Compound	System	Method	Remark	Harmonic vibrational wavenumber ν̃ [cm⁻¹]
amorphous SiO2 surface with 4.1 OH groups per nm²	band of the umbrella of CH3 bonded to N (one mode per cell) at the reacting site after the step O-H* + (O)2Hf(NEtMe)2* → (O)3Hf(NEtMe)* + HNEtMe (earlier: Hf(NEtMe)4 binds at O-H and loses NEtMe as HNEtMe, then the grafted group loses NEtMe as HNEtMe to another O-H), 1.5 nm² supercell	rev-vdW-DF2	such values missed their lab check in r2SCAN+rVV10; one small patch, and a learned potential made the glass; the product may have lower forms	1401